Computed values

1. amorphous InGaZnO_x (In/Ga/Zn molar ratio 4/2/3), O atom (bonded to 1 In and 3 Zn at 1.97 to 2.14 Å), non-defective cell, melt-quench realization 6: LAK on r2SCAN geometries (remark: such values missed their lab check; a learned potential made the glass) ¹⁷O QCC (C_Q) 2.39 MHz
2. methylated amorphous SiO₂ as a model for SiOCH, with 2.8 Si–CH₃ nm⁻² and 1.4 OH nm⁻², reaction O-H* + butanal → O-(butanal·H)*, in-plane cell area 1.45 nm², pressure of the gas 10 Pa: transition-state theory on r2SCAN+rVV10 (remark: this method missed its lab check on sticking probabilities; one patch of a glass that a learned potential made; the product can fall back, so it assumes a further step that takes 1 s; the slab may have a lower form) log10 of the site-normalized net reaction rate in s⁻¹ at 150 °C, with competing channels neglected -12.2, log10 of the site-normalized net reaction rate in s⁻¹ at 250 °C, with competing channels neglected -10.1, log10 of the site-normalized net reaction rate in s⁻¹ at 350 °C, with competing channels neglected -9.0, log10 of the site-normalized net reaction rate in s⁻¹ at 450 °C, with competing channels neglected -9.6
3. gas-phase dissociation FeCpH(CO)2⁺ → FeCp(CO)2⁺ + H: ωB97M-V//ωB97X-D3(BJ) (remark: not checked against measurements) ΔE of dissociation at 0 K 2.04 eV
4. RbTe2O6 (space group Fd-3m), r2SCAN structure: r2SCAN + Boltzmann transport with a constant mean free path (remark: this method missed its lab check; its Fermi surface is small, so slight doping could change this greatly; the mean Hall coefficient's sign depends on the scattering that is assumed; the bands' parts of the mean Hall coefficient nearly cancel, so unequal scattering could change even its sign) weak-field ordinary Hall coefficient at 295 K 44.9 ×10⁻¹⁰ m³/C
5. H-covered (0001) surface of GaN, reaction Mg(C5H5)2(g) + H* → MgC5H5* + C5H6(g) (exchange with a surface group; the molecule's C atom bonds to the surface group's H atom, and the rest of the molecule stays on the surface) at a surface Ga atom, θ(H) = 3/4, in-plane cell area 1.05 nm²: rev-vdW-DF2//r2SCAN+rVV10 (remark: not checked against measurements; other bonds change too) ΔE_ads before reaction (negative if bound) -0.91 eV, energy of the separated products relative to the separated reactants 0.83 eV, reaction energy from separated reactants to adsorbed products, before desorption 0.16 eV, energy required to desorb the gaseous product 0.67 eV
6. amorphous Al₂O₃ layer between (110)-oriented tungsten electrodes with an added O coverage of 6.2 nm⁻²: PBEsol (remark: one small model of the interface) number of electrons gained by the electrode per unit interface area from Bader analysis -7.23 per nm²
7. porous organosilica glass (SiCOH) with Me/Si = 2/3 (simulation cell: Si₂₇C₁₈O₄₅H₅₄), one CO2 molecule, closest guest–host pair O···H at 2.63 Å, in one cell's bottleneck centred 2.25 Å from the nearest atom of the glass without the guest: PBE0-D3(BJ) on r2SCAN+rVV10 geometries (remark: not checked against measurements; the glass is a bond-switching model; the gas only turns or shifts at the saddle; the top is approximate, as no saddle converged) activation energy for permeation, from the gas phase to the top of the easiest path through the glass -0.19 eV, bottleneck energy of the easiest diffusion path through the glass, relative to the most stable site 0.21 eV
8. the gas-phase dissociation TiCl(NMe2)2 → TiCl(NMe2) + NMe2: r2SCAN-D4//ωB97X-D3(BJ) (remark: not checked against measurements) dissociation energy at 0 K 3.44 eV
9. gaseous Ni(CO)2(NMe3)⁻, doublet, anion of: dicarbonyl(trimethylamine)nickel: ωB97X-D3(BJ) (remark: more diffuse functions might bind the anion more; the ion is at best metastable) Ni–C distance (center to ligand) 1.748 Å, internuclear separation R(Ni–N) 2.161 Å, angle between two Ni–C bonds 137 degrees, ∠C–Ni–N 112 degrees
10. anatase-phase TiO₂(101) slab, bare at the start, after O → 2 Br replacement at 2.6 O sites per nm², reaction O(surface) + Br2(g) → 2 Br(surface) + 1/2 O2(g), surface unit cell of 1.16 nm²: r2SCAN+rVV10 (remark: not checked against measurements) cumulative average reaction energy up to this coverage, starting from zero 0.31 eV
11. uncovered (110) face of tungsten, C atom (in C5MoO5; bonded to O and Mo, and to 3 W of the surface; C-O 1.31 Å, C-Mo 2.17 Å, C-surface W 2.20 to 2.32 Å) of the adsorbed product of the step Mo(CO)6 → Mo(CO)5* + CO*, 0.88 nm⁻² coverage: PBEsol ΔSCF on r2SCAN+rVV10 geometries (remark: not checked against measurements; the product may have lower forms) chemical shift ΔEb of the C 1s photoelectron line after adding the work function of the surface without adsorbates, taking C attached to O and Mo in gas-phase Mo hexacarbonyl as zero -3.64 eV
12. gas-phase dissociative electron attachment e⁻ + Zn(CH2tBu)Cl → Zn(CH2tBu) + Cl⁻: PBE0-D3(BJ)//ωB97X-D3(BJ) (remark: not checked against measurements) 0 K thermochemical limit for the reaction 1.09 eV
13. β-Si₃N₄(0001) (NH₂: 6.0 nm⁻², NH: 6.0 nm⁻²), band of the symmetric N-H stretch of weakly hydrogen-bonded NH2 bonded to Si (5 modes per cell) at the reacting site before the step N-H* + Hf(NEtMe)4 → N-Hf(NEtMe)3* + HNEtMe, 1.5 nm² supercell: rev-vdW-DF2 (remark: not checked against measurements) surface-normal component of the infrared intensity per cell 0.1 km/mol
14. gaseous Re(NH2), name: amidorhenium: ωB97M-V//ωB97X-D3(BJ) (remark: not checked against measurements; includes a large, rough spin-orbit shift; a structure keeps a stray imaginary mode) vertical photodetachment energy of the anion 0.67 eV
15. zinc blende phase of Al₀.₆₇Sc₀.₃₃N with 2.08% of the cations and 2.08% of the N atoms removed to form compensating vacancies, no applied stress, one SQS realization with cell contents Al₃₁Sc₁₆N₄₇: HSE06 on r2SCAN+rVV10 geometries (remark: not checked against measurements) valence-band-edge shift from the wurtzite phase, referenced to the anions 0.51 eV, conduction band minimum relative to that of the wurtzite phase, anion-aligned -0.32 eV
16. alpha-BeO, Zn at the Be position (Zn_Be), electrically neutral, 1x10^20 defects/cc: r2SCAN + T-matrix and Boltzmann transport (remark: this method missed its lab check) mean phonon-defect scattering rate τ⁻¹ at 3 THz from the force-constant perturbation VK alone 0.35 ns⁻¹, mean phonon-defect scattering rate τ⁻¹ at 4 THz from the force-constant perturbation VK alone 1.3 ns⁻¹, mean phonon-defect scattering rate τ⁻¹ at 6 THz from the force-constant perturbation VK alone 11 ns⁻¹, mean phonon-defect scattering rate τ⁻¹ at 8 THz from the force-constant perturbation VK alone 81 ns⁻¹, mean phonon-defect scattering rate τ⁻¹ at 12 THz from the force-constant perturbation VK alone 70 ns⁻¹, mean phonon-defect scattering rate τ⁻¹ at 16 THz from the force-constant perturbation VK alone 45 ns⁻¹
17. bilayer of MoSSe (Se-Mo-S from the bottom) on MoSSe (S-Mo-Se from the bottom) in AbA BaB stacking, stacking sequence read from the bottom up, capital letters denote anions: optB86b-vdW (remark: not checked against measurements) calculated energy band gap 1.27 eV
18. gaseous AlMe2(NHMe)⁺, doublet, cation of: dimethyl(methylamido)aluminium: ωB97X-D3(BJ) E_ZPE 3.384 eV
19. 1T-TiTe₂, r2SCAN-relaxed structure: LAK (remark: without dispersion, so weakly bound layers or chains may lie too far apart; the lattice has imaginary phonons at 295 K in one or more functionals) (ρ₀λ)_a, constant mean free path 27.6 ×10⁻¹⁶ Ω m², ρλ along the c axis at constant λ 209 ×10⁻¹⁶ Ω m², resistivity times electron mean free path (same λ for all states, from the directional mean of the conductivity) 38.9 ×10⁻¹⁶ Ω m²
20. tantalum palladium selenide (Ta₂PdSe₆) (space group No. 12), relaxed using the r2SCAN functional, b the shortest axis and a the longest: r2SCAN+SOC + Boltzmann transport with a constant mean free path (remark: not checked against measurements; without dispersion, so weakly bound layers or chains may lie too far apart) orbital magnetoresistance with the field perpendicular to the current (three-axis average, field × mean free path = 100 T nm) 3.0 %, orbital magnetoresistance with the field perpendicular to the current (three-axis average, field × mean free path = 1000 T nm) 71 %, three-axis-averaged longitudinal orbital magnetoresistance at Bλ = 100 T·nm 3.5 %, three-axis-averaged longitudinal orbital magnetoresistance at Bλ = 1000 T·nm 73 %
21. polar orthorhombic (Pca21) ZrO2 with Ti on 6.25% of the cation sites, clamped to the polar phase's (111) plane at -3% biaxial strain, in its own lowest orientation, one quasi-random Zr30Ti2O64 cell: r2SCAN+rVV10 (remark: not checked against measurements) shortest axis of the pseudocubic unit cell 4.996 Å, intermediate-length cell edge in the pseudocubic setting 5.008 Å, longest pseudocubic lattice parameter 5.190 Å
22. single Au vacancy on AuAl(101̄) (P21/m phase, Al/Au termination), ideal cleavage, energetically preferred termination, indexed in the cell with β = 92°: PBEsol (remark: the same calculation in r2SCAN missed its lab check on pure metals' adatoms; a lower path may exist; this ideal face wouldn't be stable in equilibrium) Em (∥ [010]) 0.55 eV, total activation energy of diffusion (E_form + E_mig) in the [010] direction, stoichiometric crystal at 300 °C 1.07 eV, migration energy barrier transverse to [010] 1.04 eV, sum of formation and migration energies for diffusion across [010], stoichiometric composition at 300 °C 1.56 eV
23. initially bare AlN(10-10), after adsorbing 2.2 F per nm², reaction 1/2 F2(g) → F(surface), 0.93 nm² cell: HSE06//r2SCAN+rVV10 (remark: not checked against measurements) cumulative average reaction energy up to this coverage, starting from zero -3.86 eV
24. amorphous InGaZnO_x (In/Ga/Zn molar ratio 2/1/3), Zn atom (bonded to 4 O at 1.96 to 2.08 Å), non-defective cell, melt-quench realization 1: HSE06 on r2SCAN geometries (remark: such values missed their lab check; a learned potential made the glass; the sign means little, as η is near 1) ⁶⁷Zn NQCC (C_Q) 18.9 MHz